BaSrZr2O6 (space group P4/mmm) was studied in GGA-PBE, where its lattice parameter a equals 4.205 Å, its c-axis lattice parameter equals 8.410 Å, its theoretical density equals 5.621 g cm⁻³, its mean nearest-neighbor separation equals 2.267 Å and its mean separation ⟨d⟩ between zirconium and its 6 closest neighbors equals 2.103 Å. CeHfO₄ (space group P4/mmm) (superlattice with a 1 + 1 repeat) was studied in MACE-MPA-0+D3(BJ) (machine-learned potential), where its volume equals 12.0 Å³/atom. A sheet of MoS2 (two layers, turned 180°, S over Mo) was studied in DFT-LDA, where its theoretical band gap Eg equals 1.18 eV. Within GW (G0W0 from PBEsol), Ba₂F₂BrCl (space group P4mm) (superlattice with a 1 + 1 repeat) is found to have a theoretical band gap Eg of 7.49 eV. NaLiTaNbO₆ (space group R3) (superlattice with a 2 + 2 repeat) was studied in r²SCAN, where its theoretical density equals 5.871 g cm⁻³, its mean nearest-neighbor separation equals 1.967 Å, its lattice parameter a equals 5.328 Å, its c-axis lattice parameter equals 27.60 Å, its mean separation ⟨d⟩ between lithium and its 6 closest neighbors equals 2.227 Å and its mean separation ⟨d⟩ between sodium and its 6 closest neighbors equals 2.369 Å. SrMgZnN₂ (space group P2/m) (superlattice with a 1 + 1 repeat) was studied in GGA-PBE, where its theoretical density equals 4.807 g cm⁻³, its mean nearest-neighbor separation equals 2.244 Å, its lattice parameter a equals 6.208 Å, its cell length b equals 3.596 Å, its c-axis lattice parameter equals 6.354 Å and its β (conventional cell) equals 90.16 deg. SbAsSSeI2 (space group P21) (2 + 2 superlattice) was studied in PET-MAD-S 1.6+D3(BJ) (machine-learned potential), where its incompressibility equals 16 GPa. RuCo₄ (space group C2/m) was studied in GGA-PBEsol, where its volume equals 10.9 Å³/atom. Within GGA-PBEsol, a 2D sheet of MoSSe (180°-twisted bilayer, Se-on-S stacking) (remark: doubtful) is found to have a CBM depth below vacuum of 5.09 eV. A 2D sheet of WSSe (parallel-stacked bilayer, Se on top of S) was studied in DFT-LDA, where its theoretical min. direct gap equals 1.148 eV. Within r2SCAN+rVV10, ZnSnO₂ (space group P4mm) (superlattice with a 1 + 1 repeat) is found to have a direction-averaged hole mass mh (harmonic mean) of 0.860 m₀. A 2D sheet of LaLuGeI₂ was studied in PET-OMAD-S+D3(BJ) (machine-learned potential), where its enthalpy of formation equals -1.23 eV/atom. In₂NAs (space group P4̄m2) was studied in DFT-LDA, where its DOS within ~0.4 eV of EF equals 0.209 states/eV per atom. BaSrZrSnO₆ (space group P4/mmm) (superlattice with a 2 + 2 repeat) was studied in rigid-ion Morse (force field), where its incompressibility equals 168 GPa. In₂GaAsPSb (space group Pm) (superlattice with a 1 + 1 repeat) was studied in GGA-PBEsol, where its mean separation ⟨d⟩ between phosphorus and its 4 closest neighbors equals 2.519 Å and its mean separation ⟨d⟩ between arsenic and its 4 closest neighbors equals 2.584 Å. Within GGA-PBEsol, HgHfO₃ (space group R3̄c) is found to have a volume of 12.9 Å³/atom.